DFT results

Calculations on Ti2NbAl (space group Cmcm) with DFT-r2SCAN yield an elongation ratio of the Wulff shape of 1.05, a flatness of the Wulff construction of 1.02, a fraction of the Wulff shape covered by the predominant {hkl} family of 35 %, a ⟨γ⟩_Wulff of 2.186 J m-2, an E_form (5 nm NP) of -0.013 eV atom⁻¹ and a particle sphericity from the Wulff construction of 0.95.
Calculations on tetragonal Ag2MgSiTe4 (space group I-42m) with r2SCAN+rVV10 (remark: with most of the surface rearranged) yield an elongation ratio of the Wulff shape of 1, a flatness of the Wulff construction of 1.238, a ⟨γ⟩_Wulff of 0.40 J m-2, an E_form (5 nm NP) of -0.193 eV atom⁻¹ and a particle sphericity from the Wulff construction of 0.91.
With r2SCAN+rVV10, we obtain for Sc5SiS4 (space group I4/m) an elongation ratio of the Wulff shape of 1, a flatness of the Wulff construction of 1.01, a ⟨γ⟩_Wulff of 0.886 J m-2, an E_form (5 nm NP) of -1.764 eV atom⁻¹ and a particle sphericity from the Wulff construction of 0.82.
With DFT-r2SCAN, we obtain for Ir3Zn (space group Imm2) an elongation ratio of the Wulff shape of 1.02, a flatness of the Wulff construction of 1.05, a fraction of the Wulff shape covered by the predominant {hkl} family of 25 %, a ⟨γ⟩_Wulff of 2.32 J m-2, an E_form (5 nm NP) of 0.139 eV atom⁻¹ and a particle sphericity from the Wulff construction of 0.94.
With r2SCAN+rVV10, we obtain for rhombohedral Os3Te8 (space group R-3) an elongation ratio of the Wulff shape of 1.14, a flatness of the Wulff construction of 1, a fraction of the Wulff shape covered by the predominant {hkl} family of 40 %, a ⟨γ⟩_Wulff of 0.902 J m-2, an E_form (5 nm NP) of 0.138 eV atom⁻¹ and a particle sphericity from the Wulff construction of 0.94.
With DFT-r2SCAN, we obtain for tetragonal ordered Zr0.75Ti0.25O2 (space group I-42m) an elongation ratio of the Wulff shape of 1, a flatness of the Wulff construction of 1.14, a fraction of the Wulff shape covered by the predominant {hkl} family of 48 %, a ⟨γ⟩_Wulff of 1.39 J m-2, an E_form (5 nm NP) of -3.494 eV atom⁻¹ and a particle sphericity from the Wulff construction of 0.94.
With DFT-r2SCAN, we obtain for monoclinic Y5Ge2O12 (space group C2/m) an elongation ratio of the Wulff shape of 1.17, a flatness of the Wulff construction of 1.13, a fraction of the Wulff shape covered by the predominant {hkl} family of 42 %, a ⟨γ⟩_Wulff of 1.01 J m-2, an E_form (5 nm NP) of -3.042 eV atom⁻¹ and a particle sphericity from the Wulff construction of 0.89.
With r2SCAN+rVV10, we obtain for Sc5Sb4S (space group I4/mmm) an elongation ratio of the Wulff shape of 1.01, a flatness of the Wulff construction of 1, a fraction of the Wulff shape covered by the predominant {hkl} family of 67 %, a ⟨γ⟩_Wulff of 0.632 J m-2, an E_form (5 nm NP) of -1.146 eV atom⁻¹ and a particle sphericity from the Wulff construction of 0.81.
Calculations on Ti2C (space group Fd-3m) with DFT-r2SCAN yield an elongation ratio of the Wulff shape of 1, a flatness of the Wulff construction of 1, a fraction of the Wulff shape covered by the predominant {hkl} family of 69 %, a ⟨γ⟩_Wulff of 2.19 J m-2, an E_form (5 nm NP) of -0.504 eV atom⁻¹ and a particle sphericity from the Wulff construction of 0.90.
With DFT-r2SCAN, we obtain for rhombohedral Ti3N (space group R-3c) an elongation ratio of the Wulff shape of 1.1, a flatness of the Wulff construction of 1, a ⟨γ⟩_Wulff of 2.315 J m-2, an E_form (5 nm NP) of -0.816 eV atom⁻¹ and a particle sphericity from the Wulff construction of 0.96.
With DFT-r2SCAN, we obtain for hexagonal AcNi2 (space group P6/mmm) an elongation ratio of the Wulff shape of 1, a flatness of the Wulff construction of 1.05, a ⟨γ⟩_Wulff of 1.044 J m-2, an E_form (5 nm NP) of -0.035 eV atom⁻¹ and a particle sphericity from the Wulff construction of 0.91.
Calculations on orthorhombic GdAsTe (space group Pnma) with r2SCAN+rVV10 yield an elongation ratio of the Wulff shape of 1.023, a flatness of the Wulff construction of 1.05, a fraction of the Wulff shape covered by the predominant {hkl} family of 27 %, a ⟨γ⟩_Wulff of 0.93 J m-2, an E_form (5 nm NP) of -1.196 eV atom⁻¹ and a particle sphericity from the Wulff construction of 0.95.
Calculations on Ti3Mo2Si3 (space group P63/mcm) with r2SCAN+rVV10 yield an elongation ratio of the Wulff shape of 1, a flatness of the Wulff construction of 1.1, a fraction of the Wulff shape covered by the predominant {hkl} family of 32 %, a ⟨γ⟩_Wulff of 2.649 J m-2, an E_form (5 nm NP) of -0.383 eV atom⁻¹ and a particle sphericity from the Wulff construction of 0.97.
Calculations on Ba4ZrO6 (space group R-3c) with DFT-r2SCAN yield an elongation ratio of the Wulff shape of 1.356, a flatness of the Wulff construction of 1, a fraction of the Wulff shape covered by the predominant {hkl} family of 41 %, a ⟨γ⟩_Wulff of 0.73 J m-2, an E_form (5 nm NP) of -2.995 eV atom⁻¹ and a particle sphericity from the Wulff construction of 0.94.
With DFT-r2SCAN, we obtain for trigonal ordered Hf0.5Zr1.5C (space group P-3m1) an elongation ratio of the Wulff shape of 1, a flatness of the Wulff construction of 1.37, a fraction of the Wulff shape covered by the predominant {hkl} family of 54 %, a ⟨γ⟩_Wulff of 1.759 J m-2, an E_form (5 nm NP) of -0.443 eV atom⁻¹ and a particle sphericity from the Wulff construction of 0.88.
With r2SCAN+rVV10, we obtain for Sc5GeTe5 (space group C2/m) an elongation ratio of the Wulff shape of 1.12, a flatness of the Wulff construction of 1.092, a fraction of the Wulff shape covered by the predominant {hkl} family of 36 %, a ⟨γ⟩_Wulff of 0.62 J m-2, an E_form (5 nm NP) of -1.206 eV atom⁻¹ and a particle sphericity from the Wulff construction of 0.83.
Calculations on pyrite-type zinc diselenide with r2SCAN+rVV10 (remark: with most of the surface rearranged) yield an elongation ratio of the Wulff shape of 1, a flatness of the Wulff construction of 1, a fraction of the Wulff shape covered by the predominant {hkl} family of 62 %, a ⟨γ⟩_Wulff of 0.441 J m-2, an E_form (5 nm NP) of -0.372 eV atom⁻¹ and a particle sphericity from the Wulff construction of 0.92.
Calculations on Ba3Hf2O7 (space group I4/mmm) with DFT-r2SCAN yield an elongation ratio of the Wulff shape of 1, a flatness of the Wulff construction of 1.79, a fraction of the Wulff shape covered by the predominant {hkl} family of 47 %, a ⟨γ⟩_Wulff of 0.89 J m-2, an E_form (5 nm NP) of -3.397 eV atom⁻¹ and a particle sphericity from the Wulff construction of 0.85.
With DFT-r2SCAN, we obtain for monoclinic VSiO3 (space group C2/c) an elongation ratio of the Wulff shape of 1.34, a flatness of the Wulff construction of 1.06, a fraction of the Wulff shape covered by the predominant {hkl} family of 33 %, a ⟨γ⟩_Wulff of 1.36 J m-2 and an E_form (5 nm NP) of -2.587 eV atom⁻¹.
With DFT-r2SCAN, we obtain for rhombohedral Sc2BiSe (space group R-3m) an elongation ratio of the Wulff shape of 1.02, a flatness of the Wulff construction of 1, a fraction of the Wulff shape covered by the predominant {hkl} family of 100 %, a ⟨γ⟩_Wulff of 0.45 J m-2, an E_form (5 nm NP) of -1.192 eV atom⁻¹ and a particle sphericity from the Wulff construction of 0.81.
Calculations on orthorhombic La12Ni6O25 (space group C222) with DFT-r2SCAN (remark: with most of the surface rearranged) yield an elongation ratio of the Wulff shape of 1.06, a flatness of the Wulff construction of 1.06, a ⟨γ⟩_Wulff of 1.126 J m-2, an E_form (5 nm NP) of -2.803 eV atom⁻¹ and a particle sphericity from the Wulff construction of 0.94.
With DFT-r2SCAN, we obtain for V4C3 (space group Cmmm) an elongation ratio of the Wulff shape of 1.21, a flatness of the Wulff construction of 1.025, a fraction of the Wulff shape covered by the predominant {hkl} family of 69 %, a ⟨γ⟩_Wulff of 1.96 J m-2, an E_form (5 nm NP) of -0.401 eV atom⁻¹ and a particle sphericity from the Wulff construction of 0.81.
With DFT-r2SCAN, we obtain for wolframite-type ScTaO4 (space group P2/c) an elongation ratio of the Wulff shape of 1.28, a flatness of the Wulff construction of 1.15, a fraction of the Wulff shape covered by the predominant {hkl} family of 30 %, a ⟨γ⟩_Wulff of 1.27 J m-2, an E_form (5 nm NP) of -3.362 eV atom⁻¹ and a particle sphericity from the Wulff construction of 0.93.
Calculations on anti-CdI2-type dititanium oxide with r2SCAN+rVV10 yield an elongation ratio of the Wulff shape of 1, a flatness of the Wulff construction of 1.08, a ⟨γ⟩_Wulff of 2.20 J m-2, an E_form (5 nm NP) of -1.810 eV atom⁻¹ and a particle sphericity from the Wulff construction of 0.91.
Calculations on HfAu2 (space group I4/mmm) with DFT-r2SCAN yield an elongation ratio of the Wulff shape of 1.27, a flatness of the Wulff construction of 1, a fraction of the Wulff shape covered by the predominant {hkl} family of 54 %, a ⟨γ⟩_Wulff of 1.409 J m-2, an E_form (5 nm NP) of -0.382 eV atom⁻¹ and a particle sphericity from the Wulff construction of 0.91.
With DFT-r2SCAN, we obtain for cubic yttrium sesquicarbide (Y2C3) (space group I-43d) an elongation ratio of the Wulff shape of 1, a flatness of the Wulff construction of 1, a ⟨γ⟩_Wulff of 1.142 J m-2, an E_form (5 nm NP) of -0.270 eV atom⁻¹ and a particle sphericity from the Wulff construction of 0.96.
Calculations on monoclinic Rb3SmF6 (space group P21/c) with r2SCAN+rVV10 yield an elongation ratio of the Wulff shape of 1.01, a flatness of the Wulff construction of 1.026, a fraction of the Wulff shape covered by the predominant {hkl} family of 19 %, a ⟨γ⟩_Wulff of 0.38 J m-2, an E_form (5 nm NP) of -3.491 eV atom⁻¹ and a particle sphericity from the Wulff construction of 0.96.
Calculations on orthorhombic nickel monosilicide (NiSi) (space group Pmmn) with DFT-r2SCAN yield an elongation ratio of the Wulff shape of 1.63, a flatness of the Wulff construction of 1.102, a fraction of the Wulff shape covered by the predominant {hkl} family of 75 %, a ⟨γ⟩_Wulff of 1.16 J m-2, an E_form (5 nm NP) of -0.293 eV atom⁻¹ and a particle sphericity from the Wulff construction of 0.81.
Calculations on orthorhombic Ti3GeO8 (space group C222) with DFT-r2SCAN yield an elongation ratio of the Wulff shape of 1.27, a flatness of the Wulff construction of 1.01, a fraction of the Wulff shape covered by the predominant {hkl} family of 46 %, a ⟨γ⟩_Wulff of 0.881 J m-2, an E_form (5 nm NP) of -2.838 eV atom⁻¹ and a particle sphericity from the Wulff construction of 0.91.
Calculations on orthorhombic Nd3Ir (space group Pnma) with r2SCAN+rVV10 yield an elongation ratio of the Wulff shape of 1.1, a flatness of the Wulff construction of 1.058, a fraction of the Wulff shape covered by the predominant {hkl} family of 17 %, a ⟨γ⟩_Wulff of 1.13 J m-2, an E_form (5 nm NP) of -0.221 eV atom⁻¹ and a particle sphericity from the Wulff construction of 0.97.
Calculations on hexagonal La2RhSi3 (space group P6/mmm) with DFT-r2SCAN yield an elongation ratio of the Wulff shape of 1, a flatness of the Wulff construction of 1.059, a fraction of the Wulff shape covered by the predominant {hkl} family of 87 %, a ⟨γ⟩_Wulff of 1.20 J m-2, an E_form (5 nm NP) of -0.776 eV atom⁻¹ and a particle sphericity from the Wulff construction of 0.92.
With DFT-r2SCAN, we obtain for monoclinic MnIr2 (space group Cm) an elongation ratio of the Wulff shape of 1, a flatness of the Wulff construction of 1.03, a ⟨γ⟩_Wulff of 2.397 J m-2, an E_form (5 nm NP) of -0.011 eV atom⁻¹ and a particle sphericity from the Wulff construction of 0.94.